Within PET-MAD-S 1.6 (machine-learned potential), the neutral Se vacancy (site 4 of 4) in a sheet of TaMo3Se8 (36-atom cell, chemical potentials of the pure elements) is found to have a formation enthalpy of 2.92 eV. Neutral Mg on the Zn site in MgZnO2 [R-3m, rhombohedral] (64-atom cell, chemical potentials of the pure elements) was studied in SevenNet-l3i5 (machine-learned potential), where its formation enthalpy equals -2.82 eV. A neutral S vacancy (next to 1 Pt and 2 Sn) in SnPtS2Se2 [Pm] (24-atom cell, from the pure elements) was studied in rev-vdW-DF2, where its formation enthalpy equals 1.90 eV. The neutral C vacancy (site 2 of 3) in Ti2Ta2C3 [R3m, rhombohedral] (28-atom cell, chemical potentials of the pure elements) was studied in PBEsol, where its formation enthalpy equals 1.67 eV. Within PBE+D3, neutral In on the Al site in InAlO3 [C2/m, monoclinic] (30-atom cell, chemical potentials of the pure elements) (remark: doubtful: it includes the strain energy of another functional's geometry) is found to have a formation enthalpy of 4.42 eV. Within PET-OMat-S (machine-learned potential), a neutral As vacancy (site 3 of 3) in Ga2PAs [C2] (36-atom cell, from the pure elements) is found to have a formation enthalpy of 3.01 eV. Neutral Ir on the Ti site in TiIrO4 [Cmmm, orthorhombic] (24-atom cell, chemical potentials of the pure elements) was studied in MACE-MPA-0 (machine-learned potential), where its formation enthalpy equals 6.27 eV. The neutral Se vacancy (site 2 of 3) in Mo4S5Se3 [P3m1, trigonal] (36-atom cell, chemical potentials of the pure elements) was studied in PBE+D3(BJ), where its formation enthalpy equals 2.73 eV. Within MACE-MPA-0 (machine-learned potential), a neutral C vacancy (site 2 of 2) in Nb4CP3 [P3m1] (48-atom cell, from the pure elements) is found to have a formation enthalpy of 1.01 eV. Within PBEsol, the neutral Al vacancy (site 1 of 5) in CuAl7 [P2/m, monoclinic] (32-atom cell, Cu-rich growth conditions) (remark: doubtful) is found to have a formation enthalpy of 0.69 eV. A neutral C interstitial in ZrNb3C4 [R-3m, rhombohedral] (32-atom cell, chemical potentials of the pure elements) was studied in PBEsol (remark: doubtful: it includes the strain energy of another functional's geometry), where its formation enthalpy equals 4.25 eV. Within MACE-MPA-0 (machine-learned potential), the neutral Ti vacancy (next to 2 C and 4 N) in Ti3CN2 [P21/m, monoclinic] (24-atom cell, chemical potentials of the pure elements) is found to have a formation enthalpy of 5.14 eV. The neutral Te vacancy in InAlCTe [R3m, rhombohedral] (28-atom cell, chemical potentials of the pure elements) was studied in vdW-DF2 (remark: doubtful: it includes the strain energy of another functional's geometry), where its formation enthalpy equals -2.75 eV. Within PET-OMat-S (machine-learned potential), neutral Se on the Hf site in a sheet of Hf3TiSe8 (36-atom cell, chemical potentials of the pure elements) is found to have a formation enthalpy of 4.87 eV. Within r2SCAN, neutral Si on the Ge site in GeSi3 [R-3m, rhombohedral] (32-atom cell, Si-rich growth conditions) is found to have a formation enthalpy of 2.95 eV. The neutral Nb vacancy (site 1 of 2) in HfNb3N4 [Imm2, orthorhombic] (32-atom cell, chemical potentials of the pure elements) was studied in PBEsol, where its formation enthalpy equals 1.56 eV. The neutral Sn vacancy (site 3 of 3) in Sn3SiGe4 [P3m1, trigonal] (32-atom cell, chemical potentials of the pure elements) was studied in LDA (remark: doubtful: it includes the strain energy of another functional's geometry), where its formation enthalpy equals 2.90 eV. Within MACE-MPA-0 (machine-learned potential), a neutral Hg vacancy (next to 4 Te) in Hg3STe2 [P3m1] (24-atom cell, from the pure elements) is found to have a formation enthalpy of 0.67 eV. Within LDA, the neutral O vacancy (site 1 of 2) in CuCrOS [Pm, monoclinic] (32-atom cell, chemical potentials of the pure elements) (remark: doubtful: it includes the strain energy of another functional's geometry) is found to have a formation enthalpy of 3.96 eV. Within PET-OMat-S (machine-learned potential), neutral N at an interstitial site in NbSi2 [P3212, trigonal] (27-atom cell, Nb-rich growth conditions) is found to have a formation enthalpy of 1.89 eV. A neutral Al interstitial in InBAlAs3 [Imm2, orthorhombic] (30-atom cell, chemical potentials of the pure elements) was studied in PBEsol, where its formation enthalpy equals 1.49 eV. Within PBEsol, a neutral Al vacancy in Ba2AlTaO6 [P4/mmm] (40-atom cell, from the pure elements) is found to have a formation enthalpy of 10.47 eV. The neutral C vacancy in magnesite (MgCO3) (40-atom cell, chemical potentials of the pure elements) was studied in PBE, where its formation enthalpy equals 9.97 eV. Neutral Sb on the S site in paraelectric SbSI (24-atom cell, chemical potentials of the pure elements) was studied in PET-OMat-S+D3(BJ) (machine-learned potential), where its formation enthalpy equals 1.58 eV. Within PET-OMAD-S (machine-learned potential), neutral Sn on the Ge site (next to 3 Si) in Sn2Si3C2Ge3 [Cm, monoclinic] (30-atom cell, chemical potentials of the pure elements) is found to have a formation enthalpy of 0.83 eV. Within PET-OMAD-S (machine-learned potential), neutral Li at an interstitial site in Ge13Si3 [Cm, monoclinic] (32-atom cell, Ge-rich growth conditions) is found to have a formation enthalpy of -0.10 eV. The neutral Si vacancy (site 4 of 4) in ZrTiSi4 [Amm2, orthorhombic] (54-atom cell, chemical potentials of the pure elements) was studied in PBE (remark: doubtful: it includes the strain energy of another functional's geometry), where its formation enthalpy equals 1.34 eV. Within optB88-vdW, the neutral O vacancy in wurtzite ZnO [P63mc, hexagonal] (36-atom cell, Zn-rich growth conditions) (remark: doubtful: it includes the strain energy of another functional's geometry) is found to have a formation enthalpy of 0.87 eV. A neutral Cu-on-Se antisite in chalcopyrite CuGaSe2 [I-42d] (32-atom cell, from the pure elements) was studied in PBE, where its formation enthalpy equals 2.79 eV. Within PBE+D3(BJ), the neutral Ti vacancy in 1T-TiS2 ((0001) biaxial strain ε = +1.5%, 27-atom cell, Ti-rich limit) (remark: doubtful: the cell, or its vacuum, may be too small for this result) is found to have a formation enthalpy of 6.67 eV. Within PBE, a neutral In-on-Al antisite in Al3InP4 [P-43m] (32-atom cell, from the pure elements) (remark: doubtful: it includes the strain energy of another functional's geometry) is found to have a formation enthalpy of 0.97 eV. Within WC, the neutral As vacancy (next to 1 B) in In2BAs3 [P3m1, trigonal] (biaxial ε∥ = +3%, (0001) plane in the ordered lattice's basis, cell size 24 atoms, μi at pure-element values) (remark: doubtful: it includes the strain energy of another functional's geometry) is found to have a formation enthalpy of 2.29 eV.